First-principles data

Formula & Symmetry & System & Theory & Remark & Result \\
\hline
gaseous SbO(OH)2⁻ & - & singlet, anion of: dihydroxooxoantimony & ωB97X-D3(BJ) & - & Hirshfeld charge q(Sb) 0.28 e; Hirshfeld charge on the terminal O atom bonded to the central Sb -0.64 e; Hirshfeld charge per hydroxo ligand -0.32 e \\
the gas-phase reaction SiH3(NMe2) → SiH3 + NMe2 & - & - & a collision-limit estimate on r²SCAN-D4//PBE0-D3(BJ) & not checked against measurements & upper-bound log10 k(p→∞) at 200 °C, with k in s⁻¹ -18.6; upper-bound log10 k(p→∞) at 300 °C, with k in s⁻¹ -12.1; upper-bound log10 k(p→∞) at 400 °C, with k in s⁻¹ -7.6 \\
monoclinic ZrO2 & No. 14 & pair made of substitutional titanium on the zirconium site and the oxygen self-interstitial (Ti_Zr–O_i), charge +2, C1 symmetry, local vibrational mode: the only one & r2SCAN & its lab check passed, but had no case like this & harmonic frequency 859 cm⁻¹; harmonic frequency ω with the defect oxygen atom labeled as ¹⁸O instead of ¹⁶O 835 cm⁻¹ \\
short-circuited TaC(111)/AlN(0001)/TaC(111) capacitor with a wurtzite film and C-terminated electrodes & - & single-domain film of 8 cation layers, sharp interfaces, rocksalt TaC electrodes strained to the film lattice & RPBE on r²SCAN+rVV10 geometries & the same calculation in r2SCAN+rVV10 missed its lab check; includes any change in the interface's bonding & Δφ_Bn on switching P from pointing toward the electrode to pointing away from it -1.60 eV \\
otherwise hydrogen-covered 4H-SiC(000-1) & - & reaction C2H5* → H* + C2H4(g) (β-hydride elimination; the group's β H atom goes to the C atom that bore the alkyl) at two neighbouring top atoms (C-C2H5 and C-H), 0.98 nm² simulation cell & RPBE//r²SCAN+rVV10 & not checked against measurements & overall reaction energy, products separated 0.18 eV; reaction energy to the adsorbed products, before desorption 0.28 eV; ΔE_des of the gaseous product -0.09 eV \\
bare MgO (100) substrate & - & surface Mg atom (bonded to 5 O, and to N of the adsorbate; 0.2 Å above the adsorbate-free surface's top heavy atom; one of 3 alike) beside intact adsorbed Hf(NMe2)4, surface coverage 0.71 nm⁻² & PBEsol ΔSCF on r²SCAN+rVV10 geometries & its lab check passed, but had no case like this & E_B(Mg 2p3/2) − E_B(substrate Mg 2p3/2) 0.34 eV \\
substitutional Rh on the Mo site in freestanding 2H-MoTe2 monolayer & - & - & dielectric-dependent range-separated hybrid r²SCAN & a charge is only barely stable & favored charge state with the Fermi energy at the gap centre 0.00 e; upper end of the range of stable charges 2 e; lowest thermodynamically stable charge state -1 e \\
Cu vacancy on Al-terminated C2/m CuAl(11-1) & - & surface atoms displaced to the most stable 1×1 structure found, β = 125° setting & r²SCAN + transition-state theory with r²SCAN vibrations & this method missed its lab check on pure metals' adatoms; its lowest form is Al vacancy plus Al on Cu's site; a lower path may exist; this form of the face wouldn't be stable in equilibrium & decimal logarithm of the defect diffusivity in cm²/s for surface migration across [1-10] at 300 °C -18.7 \\